Simulation summary

HSE06 on r2SCAN geometries gives an O atom (bonded to 1 In, 2 Ga and 1 Zn; 3.49 Å from the defect) at interstitial H (charge -1; as a hydroxyl; nearest metals In at 2.5 Å, In at 2.7 Å, Ga at 2.8 Å, In at 2.8 Å and In at 2.9 Å) in amorphous mixed oxide of indium, gallium and zinc in the atomic proportions 2:2:1 (remark: such values missed their lab check; a learned potential made the glass; metals trap two of the electrons, and in HSE06 such forms are almost never as stable as charge +1) a quadrupole coupling C_Q of ¹⁷O of 2.22 MHz.
r2SCAN gives an O atom (bonded to 3 In and 1 Zn; 3.11 Å from the defect) at an O vacancy holding one H (charge -1; as H on metal; the missing O was bonded to 2 In and 2 Zn; nearest metals In at 1.3 Å, In at 1.7 Å, In at 2.8 Å, Zn at 3.8 Å and Ga at 3.8 Å) in amorphous In-Ga-Zn oxide (In:Ga:Zn = 3:1:2) (remark: such values missed their lab check; a learned potential made the glass; metals trap two of the electrons, and in HSE06 such forms are almost never as stable as charge +1; the sign means little, as η is near 1) a quadrupole coupling C_Q of ¹⁷O of 1.73 MHz and a field-gradient asymmetry η of 0.95.
LAK on r2SCAN geometries gives an O atom (bonded to 2 Ga and 1 Zn; 2.95 Å from the defect) at an O vacancy (charge +2; the missing O was bonded to 2 Ga and 1 Zn; nearest metals Ga at 2.3 Å, Zn at 2.6 Å, Ga at 3.0 Å, Ga at 3.4 Å and Zn at 3.4 Å) in amorphous InGaZnO4 (remark: such values missed their lab check; a learned potential made the glass) a quadrupole coupling C_Q of ¹⁷O of 5.37 MHz.
r2SCAN predicts that an O atom (bonded to 1 In and 3 Zn; 2.84 Å from the defect) at interstitial H (charge +1; as a hydroxyl; nearest metals Zn at 2.5 Å, Zn at 2.5 Å, In at 2.6 Å, Zn at 2.7 Å and In at 2.7 Å) in amorphous In-Ga-Zn oxide (In:Ga:Zn = 1:1:4) (remark: such values missed their lab check; a learned potential made the glass; includes a lasting rearrangement of the glass; the sign means little, as η is near 1) has a quadrupole coupling C_Q of ¹⁷O of -2.86 MHz and a field-gradient asymmetry η of 0.98.
HSE06 on r2SCAN geometries predicts that an O atom (bonded to 2 In and 1 Ga; 2.67 Å from the defect) at an O vacancy holding two H (charge 0; as two H on metals; the missing O was bonded to 3 In and 1 Zn; nearest metals In at 2.1 Å, Zn at 2.3 Å, In at 2.5 Å, In at 2.6 Å and Zn at 3.4 Å) in amorphous mixed oxide of indium, gallium and zinc in the atomic proportions 1:1:2 (remark: such values missed their lab check; a learned potential made the glass; includes a lasting rearrangement of the glass) has a quadrupole coupling C_Q of ¹⁷O of 5.42 MHz.
HSE06 on r2SCAN geometries predicts that an O atom (bonded to 1 Ga and 3 Zn; 3.60 Å from the defect) at interstitial H (charge +1; as a hydroxyl; nearest metals Zn at 2.4 Å, Zn at 2.4 Å, Zn at 2.5 Å, Ga at 2.6 Å and Ga at 2.7 Å) in amorphous Ga-Zn oxide (Ga:Zn = 1:1) (remark: such values missed their lab check; a learned potential made the glass; includes a lasting rearrangement of the glass) has a quadrupole coupling C_Q of ¹⁷O of 1.93 MHz.
r2SCAN gives an O atom (bonded to 1 In, 1 Ga and 2 Zn at 1.85 to 2.15 Å) in amorphous mixed oxide of indium, gallium and zinc in the atomic proportions 2:1:2 (defect-free quenched configuration #4) (remark: such values missed their lab check; a learned potential made the glass) a quadrupole coupling C_Q of ¹⁷O of -2.96 MHz and a field-gradient asymmetry η of 0.08.
r2SCAN with semicore states gives an O atom (bonded to 4 Zn at 1.94 to 2.02 Å) in amorphous mixed oxide of indium, gallium and zinc in the atomic proportions 1:3:6 (defect-free quenched configuration #4) (remark: such values missed their lab check; a learned potential made the glass) a quadrupole coupling C_Q of ¹⁷O of -2.20 MHz.
HSE06 on r2SCAN geometries predicts that an O atom (bonded to 3 In and 1 Ga; 3.01 Å from the defect) at an O vacancy holding two H (charge +2; as one H on metal and a hydroxyl; the missing O was bonded to 1 In and 2 Ga; nearest metals Ga at 2.0 Å, In at 2.0 Å, Ga at 2.5 Å, Zn at 3.5 Å and Ga at 3.5 Å) in amorphous mixed oxide of indium, gallium and zinc in the atomic proportions 2:3:1 (remark: such values missed their lab check; a learned potential made the glass) has a quadrupole coupling C_Q of ¹⁷O of 2.23 MHz.
r2SCAN predicts that an O atom (bonded to 1 In, 1 Ga and 1 Zn; 3.96 Å from the defect) at an O vacancy (charge 0; the missing O was bonded to 1 In, 1 Ga and 1 Zn; nearest metals Ga at 1.5 Å, Zn at 1.6 Å, In at 2.1 Å, In at 3.2 Å and In at 3.4 Å) in amorphous mixed oxide of indium, gallium and zinc in the atomic proportions 4:2:3 (remark: such values missed their lab check; a learned potential made the glass) has a quadrupole coupling C_Q of ¹⁷O of 5.55 MHz and a field-gradient asymmetry η of 0.55.
HSE06 on r2SCAN geometries gives an O atom (bonded to 3 In and 1 Zn; 3.83 Å from the defect) at an O vacancy holding two H (charge +2; as one H on metal and a hydroxyl; the missing O was bonded to 2 In, 1 Ga and 1 Zn; nearest metals In at 1.6 Å, Ga at 2.4 Å, In at 2.5 Å, Zn at 2.8 Å and In at 3.7 Å) in amorphous In-Ga-Zn oxide (In:Ga:Zn = 4:1:1) (remark: such values missed their lab check; a learned potential made the glass; the sign means little, as η is near 1) a quadrupole coupling C_Q of ¹⁷O of -1.63 MHz.
r2SCAN predicts that an O atom (bonded to 1 In and 2 Ga; 3.15 Å from the defect) at interstitial H (charge -1; as a hydroxyl; nearest metals In at 2.6 Å, In at 2.6 Å, In at 3.2 Å, Ga at 3.3 Å and Zn at 3.7 Å) in amorphous In-Ga-Zn oxide (In:Ga:Zn = 3:1:1) (remark: such values missed their lab check; a learned potential made the glass; metals trap two of the electrons, and in HSE06 such forms are almost never as stable as charge +1) has a quadrupole coupling C_Q of ¹⁷O of 4.63 MHz and a field-gradient asymmetry η of 0.62.